First-principles data

At the PBEsol level, TaMn$_4$Al$_3$ (P4/mmm) shows a net magnetization of 0.69 Bohr magnetons per atom.
According to LDA, the (010) surface of AgInZrTe3 (P21/m) (4.1 Å film) has a CBM depth below vacuum of 4.61 eV.
According to HSEsol, a free-standing 2D crystal of AuPS$_2$ (Pm) (1 layer) has a calculated band gap E$_g$ of 1.64 eV.
According to PBEsol, the NiAlGe(110) surface (F$\bar{4}$3m) (3.9 Å film) has a near-Fermi-level density of states (DOS, window half-width ≈ 0.2 eV) of 0.455 states/eV per atom.
At the optPBE-vdW level, BaAg$_2$ZnF$_8$ (P$\bar{1}$) shows a near-Fermi-level density of states (DOS, window half-width ≈ 0.4 eV) of 0.403 states/eV per atom.
At the r²SCAN level, the point defect Cl$_\text{Te}$ (site 2 of 2) in La$_8$Ge$_3$AsTe$_4$ (R$\bar{3}$m) (1 in 8) shows a length of lattice vector a of 8.953 angstrom, a cell length c of 22.39 angstrom, an average nearest-neighbor distance at the 6-coordinate dopant site of 3.308 angstrom and a per-atom volume change ΔV/V$_0$ of -1.075 %.
At the r²SCAN+rVV10 level, the Cs$_2$LiFeCl$_6$(110) surface (Fm$\bar{3}$m) (14.1 Å film) (remark: not the ground state; doubtful: it includes the strain energy of another functional's geometry) shows a γ$_{surf}$ of 0.30 J/m².
According to PBEsol, Cu$_2$CdSiS$_2$Te$_2$ (Fmm2) has an orientationally averaged effective hole mass (harmonic average) of 0.443 m₀, a VRH shear modulus G of 24.11 GPa, a polycrystalline Young's modulus (Hill) of 64.48 GPa, a Poisson's ratio (Voigt–Reuss–Hill average) of 0.337 and an aggregate compressional wave velocity V$_P$ of 4.275 km/s.
According to r²SCAN, a neutral Sc vacancy in ScNb2B6 (P-31m) (54-atom cell) has a mean outward NN displacement Δr around the defect of -0.046 angstrom and a maximum host-atom displacement of 0.049 angstrom.
According to r²SCAN, a neutral O vacancy defect (VO) in cubic RuScBa₂O₆ (Fm-3m) (pure-element reservoirs, 30-atom supercell) (remark: not the ground state) has an energy of formation of 4.05 eV.
At the r²SCAN level, the point defect Ga$_\text{In}$ (next to 4 Au and 2 Ni) in NiAu$_5$In$_4$ (P$\bar{1}$) (1 in 12) shows a unit-cell parameter b of 5.450 angstrom, an average nearest-neighbor distance at the 6-coordinate dopant site of 2.658 angstrom and a per-atom volume change ΔV/V$_0$ of -1.143 %.
At the PBEsol level, a thin (110)-oriented layer of Ru$_2$AuAl$_3$ (about 11 Å thick (on the ordered crystal's own axes), with In for the outermost Al) shows a near-Fermi-level density of states (DOS, window half-width ≈ 0.2 eV) of 0.624 states/eV per atom.
At the PET-MAD-S 1.6 (machine-learned potential) level, Ba$_2$Pd$_6$SiAs (R$\bar{3}$m) shows an elastic modulus C$_{44}$ of 21.49 GPa, a Poisson's ratio (Voigt–Reuss–Hill average) of 0.381, an aggregate compressional wave velocity V$_P$ of 4.059 km/s, a transverse elastic wave velocity in the polycrystal of 1.777 km/s and a Debye temperature derived from elastic moduli of 215.3 K.
According to r²SCAN, the IrNi$_2$Sb$_6$(10$\bar{1}$0) surface (P$\bar{3}$1m) (11.5 Å film) has a γ$_{surf}$ of 0.94 J/m².
According to r²SCAN, CsK2NaAu2As2 (Pm) has an electron band mass of 0.25 m₀.
According to HSE06, alpha-AgGaO2 (R-3m) has an elastic modulus C$_{44}$ of 14.59 GPa and a Poisson's ratio (Voigt–Reuss–Hill average) of 0.357.
At the r²SCAN level, Ni substituting for Ag in RbAgHgSe2 (C2/m) (1 in 6) shows a length of lattice vector a of 13.95 angstrom, a unit-cell parameter b of 4.386 angstrom, a cell length c of 10.05 angstrom, an average nearest-neighbor distance at the 6-coordinate dopant site of 2.701 angstrom and a per-atom volume change ΔV/V$_0$ of -1.550 %.
According to HISS, the TiNi$_2$CuAl$_2$(010) surface (Amm2) (6.3 Å film) has a near-Fermi-level density of states (DOS, window half-width ≈ 0.2 eV) of 0.387 states/eV per atom.
At the PBEsol level, the point defect Pb$_\text{Sb}$ in Ni$_9$Zn$_2$Sb (P4/mmm) (1 in 4) shows a substitutional energy of 1.43 eV.
At the r²SCAN+SOC level, the neutral point defect V$_\text{Ga}$ (site 2 of 4) in Sr$_3$Ga$_8$ (P$\bar{1}$) (44-atom cell, Ga-rich) (remark: doubtful: it includes the strain energy of another functional's geometry) shows an energy of formation of 1.99 eV.
According to PBEsol, ZnCd$_7$S$_2$Se$_4$Te$_2$ (Imm2) has a volume per atom of 28.0 Å^3/atom.
According to HSE06, CoNi$_4$Cu$_2$ (C2/m) (remark: doubtful: the cell isn't fully relaxed) has a formation energy per atom of -0.05 eV per atom.
According to HISS, the FeCN$_2$(11$\bar{2}$0) surface (P6$_3$/mmc) (6.1 Å film) (remark: not the ground state) has a net magnetization of 1.00 Bohr magnetons per atom.
According to LDA, the Sc$_3$NiZn$_2$(100) surface (Cmmm) (11.6 Å film) has a near-Fermi-level density of states (DOS, window half-width ≈ 0.2 eV) of 0.853 states/eV per atom.